DFT results

With HSE, we obtain for C on O's site next to Hf on Al's site in α-Al2O3 [R-3c] (charge 0, spin 1/2, about C1 symmetry, nucleus: Al with 5 O at 1.87 to 2.06 Å and 1 C at 1.91 Å, 1.91 Å from the atom with the most spin) (remark: the isotropic part lacks core polarization) a principal ²⁷Al hyperfine coupling of smallest magnitude of -35.4 MHz, a principal ²⁷Al hyperfine coupling of second-largest magnitude of -36.1 MHz and a principal ²⁷Al hyperfine coupling of largest magnitude of -37.2 MHz.
Calculations on a Zn-for-Al substitution paired with a H interstitial defect in AlN (aluminium nitride) (charge -1, spin 1/2, about Cs symmetry, nucleus: Al with 4 N at 1.87 to 1.90 Å, 4.0 Å from the atom with the most spin) with HSE (remark: this charge is never the stable one; the isotropic part lacks core polarization) yield a principal ²⁷Al hyperfine coupling of smallest magnitude of 25.2 MHz, a principal ²⁷Al hyperfine coupling of second-largest magnitude of 25.3 MHz and a principal ²⁷Al hyperfine coupling of largest magnitude of 32.5 MHz.